Calculated properties

Formula  Space group  System  Functional  Remark  Formation energy [eV per atom]  measured
RbNbWO6  Imma  -  r²SCAN  -  -2.61  -
NiCo2Si6  Immm  -  GGA-PBE  -  -0.39  -
hexagonal Fe<sub>5</sub>Ni<sub>3</sub>Ti<sub>2</sub>Zr<sub>2</sub>  No. 194  -  GGA-PBE  -  -0.31  -
orthorhombic BaO<sub>6</sub>PbZr<sub>2</sub>  No. 63  -  r²SCAN  -  -3.19  -
tetragonal MnPd<sub>2</sub>Sb  No. 123  ferromagnetically ordered  GGA-PBE  -  -0.25  -
CaZrGa2Pb2  Amm2  -  PET-OMat-S (machine-learned potential)  -  -0.23  -
rhombohedral HfO<sub>6</sub>Pb<sub>2</sub>Sn  No. 160  -  SCAN  doubtful: it includes the strain energy of another functional's geometry  -2.20  -
Zr8Al2C3N3  P-3m1  -  GGA-PBE  doubtful  -1.16  -
GaS  R3m  -  LDA  doubtful: it includes the strain energy of another functional's geometry  -0.73  GaS (P63/mmc): formation enthalpy -196 kJ/mol
rhombohedral ordered In<sub>0.5</sub>Ga<sub>0.5</sub>Se<sub>0.5</sub>Te<sub>0.5</sub>  No. 160  -  r²SCAN+D3(BJ)  doubtful: it includes the strain energy of another functional's geometry  -0.54  -
cubic C<sub>4</sub>NbZr<sub>3</sub>  No. 221  -  PW91  -  -0.89  -
tetragonal N<sub>3</sub>W<sub>4</sub>  No. 139  -  LDA  -  -0.29  -
monoclinic GeSiSn  No. 8  -  LDA  -  0.07  -
orthorhombic Hf<sub>3</sub>O<sub>8</sub>Sn  No. 25  -  LDA  -  -3.46  -
monoclinic PtSe<sub>4</sub>Ti  No. 10  -  MACE-MPA-0 (machine-learned potential)  doubtful: it includes the strain energy of another functional's geometry  -0.63  -
hexagonal CN<sub>2</sub>NbW<sub>2</sub>  No. 187  -  GGA-PBEsol  -  -0.71  -
trigonal HfNbS<sub>6</sub>Zr  No. 156  -  PBE+D3(BJ)  -  -1.46  -
tetragonal As<sub>2</sub>Ga<sub>4</sub>NP  No. 111  Imm2 chemical order, 100% hetero-pairs  GGA-PBEsol  -  -0.22  -
monoclinic ordered Sn<sub>0.875</sub>Ge<sub>0.125</sub>  No. 8  -  GGA-PBE  -  0.04  -
Pb5C4Ge  R3m  -  rev-vdW-DF2  -  1.29  -
orthorhombic H<sub>2</sub>INaO<sub>2</sub>  No. 63  -  GGA-PBEsol  -  -0.22  -
orthorhombic NiSiW  No. 38  -  revPBE  doubtful: it includes the strain energy of another functional's geometry  -0.22  -
InGa3AlSbAs4  Cm  -  TPSS  doubtful: it includes the strain energy of another functional's geometry  -0.27  -
cassiterite (tin dioxide)  -  starting from the rutile prototype  MACE-MPA-0 (machine-learned potential)  -  -1.82  formation enthalpy -580.7 kJ/mol (tetragonal, 298 K)
monoclinic NbSi<sub>4</sub>Ti<sub>3</sub>  No. 6  -  GGA-PBE  -  -0.73  -
hexagonal HfN<sub>2</sub>Nb  No. 187  -  RPBE  -  -1.17  -
CaS3  Pmm2  -  r²SCAN  doubtful: it includes the strain energy of another functional's geometry  -0.94  -
CdZnO2  P3m1  -  GGA-PBE  -  -1.16  -
hexagonal C<sub>2</sub>NbV  No. 187  -  GGA-PBEsol  -  -0.44  -
Pb2Bi2Se5  P-3m1  -  PET-OMat-S (machine-learned potential)  doubtful: it includes the strain energy of another functional's geometry  -0.45  -
trigonal ClCo<sub>2</sub>P  No. 156  -  GGA-PBEsol  -  -0.12  -
trigonal B<sub>2</sub>GaN<sub>2</sub>Sb  No. 156  -  GGA-PBEsol  -  0.26  -